Calculated properties

Task: estimate the r2SCAN+rVV10 result for ordered Cs0.5K0.5AuTe (P-3m1).
Answer: real part of the dielectric function at 633 nm 6.3 and imaginary dielectric function ε2(633 nm) 3.5

Task: estimate the r²SCAN result for BaAuZn2Ga (I4mm).
Answer: real part of the dielectric function at 633 nm -7.6 and imaginary dielectric function ε2(633 nm) 28

Q: What does r²SCAN give for Fe4NiPt4 (I4/mmm)?
A: The real part of the dielectric function at 633 nm is -2.7 and the imaginary dielectric function ε2(633 nm) is 27.

Q: What does r²SCAN give for TiNb3In (C2/m)?
A: The real part of the dielectric function at 633 nm is -1.1 and the imaginary dielectric function ε2(633 nm) is 27.

Task: estimate the r²SCAN result for CsCu4S3 (P4/mmm).
Answer: real part of the dielectric function at 633 nm 5.7 and imaginary dielectric function ε2(633 nm) 0.54

Task: estimate the r²SCAN result for LaRuZn11 (C2/m).
Answer: real part of the dielectric function at 633 nm -2.2 and imaginary dielectric function ε2(633 nm) 23

Task: estimate the r²SCAN result for PtCuSb4 (P21/c).
Answer: real part of the dielectric function at 633 nm -1.0 and imaginary dielectric function ε2(633 nm) 31

Task: estimate the r²SCAN result for ScRu4Sn6 (I-42m).
Answer: real part of the dielectric function at 633 nm 12 and imaginary dielectric function ε2(633 nm) 15